DFT results

a-MgAl2O4, one Kr atom, at one cell's bottleneck, in a ring of 5 Al and 5 O atoms, centred 1.59 Å from the nearest atom of the undisturbed glass, closest contact Kr to O 2.54 Å, at the transition state
functional: r2SCAN+rVV10
remark: a learned potential made the glass; bonds of the glass change; a lower path may be missing; the top is approximate, as no saddle converged
net atomic charge on Kr (Bader): -0.05 e
max. glass-atom displacement: 1.75 angstrom
glass deformation energy E_def: 2.58 eV
residual strain energy E_strain after removing the gas: 1.53 eV

a-Y2Si2O7, one Kr atom, at one cell's bottleneck, in a ring of 4 Y, 2 Si and 6 O atoms, centred 1.39 Å from the nearest atom of the undisturbed glass, closest contact Kr to O 2.71 Å, at the transition state
functional: r2SCAN+rVV10
remark: a learned potential made the glass; bonds of the glass change; a lower path may be missing
net atomic charge on Kr (Bader): 0.02 e
max. glass-atom displacement: 1.40 angstrom
glass deformation energy E_def: 3.85 eV